DFT results

With r2SCAN, we obtain for single hydrogen atom at an oxygen vacancy site in amorphous In-Al-Zn oxide, cation ratio In:Al:Zn = 3:1:2 (q = -1, d(H–In) = 1.86 Å, 2.16 Å, d_min(H···O) = 2.42 Å) (remark: a learned potential made the glass; this method's wavenumbers just missed their lab check) a highest-frequency H vibrational mode (harmonic) of 1368 cm^-1 and a H Bader charge of -0.54 e.
Calculations on an O vacancy holding one H in amorphous In-W oxide (In:W = 5:1) (charge +1, with H bonded to In at 1.88 Å, In at 1.97 Å, and 2.42 Å from the nearest O) with r2SCAN (remark: a learned potential made the glass; this method's wavenumbers just missed their lab check) yield a highest-frequency H vibrational mode (harmonic) of 1378 cm^-1 and a H Bader charge of -0.43 e.